HSE06 with spin-orbit coupling where it matters, over all directions run on ZnAlAsSe (P3m1) finished: electron effective mass m* = 0.16 mₑ
DFT-r2SCAN run on TeO2 (Pbca) finished: electron effective mass m* = 0.90 mₑ
r2SCAN+rVV10, without spin-orbit coupling, over all directions run on NaBiSe2 (C2/c) finished: electron effective mass m* = 0.27 mₑ
HSE06 with spin-orbit coupling where it matters, over all directions run on ScInSe2 (R-3m) finished: electron effective mass m* = 0.84 mₑ
HSE06 with spin-orbit coupling where it matters, over all directions run on GaAl2Si2As3 (P63mc) finished: electron effective mass m* = 0.39 mₑ
HSE06 with spin-orbit coupling where it matters run on TlBiSe2 (thallium bismuth diselenide) (R-3m) finished: electron effective mass m* = 0.14 mₑ
HSE06 with spin-orbit coupling where it matters, over all directions run on ordered Rb0.5Li0.5NbSe2 (P-3m1) finished: electron effective mass m* = 1.09 mₑ
HSE06 with spin-orbit coupling where it matters run on HgGeF6 (P42/m), carriers: electrons finished: electron effective mass m* = 0.43 mₑ